DFT results

With DFT (r2SCAN), we obtain for a two-dimensional structure of CrH$_{2}$O$_{2}$ [Cmc2$_{1}$] (1 layer) (remark: not the ground state) a CBM effective mass of 0.68 mₑ.